DFT results

a cluster of 2 Pt atoms on the clean rutile TiO₂(110) surface (minimum-energy configuration found, non-reacted with the surface) was studied in rev-vdW-DF2 (remark: the same calculation in r2SCAN+rVV10 missed its lab check; depends on the slab's thickness), where its energy per atom to break the cluster up completely into isolated adatoms on the surface equals 0.65 eV, its dissociation energy for loss of one atom as an isolated adatom equals 1.31 eV and its energy per atom relative to the bulk metal equals 2.72 eV. cyclo-CH(SiCl)CHCHCHCH adsorbed on the Si/Ti-terminated Ti₅Si₃(0001) surface was studied in rev-vdW-DF2 (remark: this method missed its lab check; the program warned about an electronic state; some starts fell apart, so it may be short-lived), where its energy of formation from HCl(g), SiH₄(g), CH₄(g) and H₂(g) equals 2.86 eV. Titanium at the aluminum position neighboring lithium at the aluminum position in wurtzite aluminum nitride (charge -2, spin 1/2, about Cs symmetry, nucleus: Ti with 4 N at 1.86 to 2.16 Å, part of the defect and with the most spin) was studied in r2SCAN on HSE06 geometries (remark: transition-metal guests' couplings missed their lab check; much of the isotropic part may be the PAW potential's error; the orbital term is left out, and may be large; in a test radical the isotropic part was over 25% off the all-electron value), where its ⁴⁷Ti Fermi contact term a_iso equals 29.1 MHz. a shorted capacitor of tetragonal (P42/nmc) Hf0.5Zr0.5O2 (100) between O-ended RuO2(100) electrodes (8 cation planes thick, ordered alloy, clamped to the polar phase's lattice, pseudocubic indices, fourfold axis in the plane along the polar phase's long axis, rutile RuO2 strained to fit the film, abrupt single-domain model) was studied in r2SCAN+rVV10 (remark: not checked against measurements; an electrode reconstructed; an energy is sensitive to spin; the reference film became distorted at an interface), where its ΔE vs. the same capacitor with a polar film equals -9 meV per formula unit and its energy relative to the polar capacitor attributable to the two interfaces plus the field equals -0.70 J/m2.